ScAs2O4Cl [Amm2]; DFT (r2SCAN); density 4.30 g/cm³; energy above competing phases 93 meV/atom; cohesive energy 4.73 eV/atom